1. bare TiN(100), reaction MoCl5 → MoCl4* + Cl* at a full inhibitor layer of CF3C2H4SH (bound by CF3C2H4SH → C3H4SF3* + ½ H2; 5.6 per nm²), 1.78 nm² cell: rev-vdW-DF2//r²SCAN+rVV10 (remark: not checked against measurements; the top may be a constrained point on the way into the layer) transition-state energy (relative to the separated reactants) 4.96 eV, shift of the transition-state energy by the inhibitor (inhibited less uninhibited surface, each at its best site) 9.79 eV